With DFT (r2SCAN), we obtain for Fe_B at the As core of the 90° Shockley partial dislocation in BAs (F-43m) (Burgers vector 1/6⟨112⟩, line along ⟨110⟩, glide plane (111), core structure: glide set, with the double-period reconstruction, one defect per 13.5 Å of line) (remark: an electronic state is unsure) a nearest-neighbor distance of Fe at the dislocation core, charge state -2 of 2.25 Å, a Loewdin partial charge of the iron atom at the dislocation core, for overall defect charge -2 of 0.76 e, a Hirshfeld magnetic moment of Fe at the dislocation core in charge state -2 of 2.59 μ_B, a distance from the dislocation core center to the most stable site, q = -2 of 0.4 Å and an excess Voronoi volume, in the undecorated dislocation core, of the lowest-energy site for defect charge -2 of 1.9 %.